According to DFT-PBEsol, Sb_B[0] (site 2 of 2) in InGa2B2Sb5 [Cm] (supercell size: 30 atoms, reference: pure elements) has a ΔEf of -0.6 eV.
According to r2SCAN+SOC, V_Pd[0] in SrPdSn3 [I4mm] (supercell size: 25 atoms, reference: pure elements) (remark: doubtful: it includes the strain energy of another functional's geometry) has a ΔEf of 1.7 eV.
According to r2SCAN+SOC, a neutral H interstitial in ZrIr7 [Fm-3m] (32-atom cell, Ir-rich) has a ΔEf of 0.8 eV.
According to DFT-r2SCAN, V_Zn[0] (next to 4 Sc and 4 Zn) in ScAgZn2 [F-43m] (supercell size: 32 atoms, reference: pure elements) has a ΔEf of 0.8 eV.
According to DFT-PBEsol, a neutral Ca vacancy (13-fold site) in Ca3Cu4Si2 [C2/m] (27-atom cell, from the pure elements) has a ΔEf of 2.6 eV.
According to MACE-MPA-0 (machine-learned potential), V_Mg[0] (site 3 of 3) in Mg3YPd4 [P4/mmm] (supercell size: 32 atoms, reference: pure elements) has a ΔEf of 2.3 eV.
According to r2SCAN+D3(BJ), V_Sr[0] in SrLaCuTe3 [P-1] (supercell size: 36 atoms, reference: pure elements) (remark: doubtful: it includes the strain energy of another functional's geometry) has a ΔEf of 5.1 eV.
According to r2SCAN+D3(BJ)-ATM, V_O[0] (next to 4 Sc) in Sc2Ir2O7 [Fd-3m] (supercell size: 44 atoms, reference: pure elements) has a ΔEf of 4.6 eV.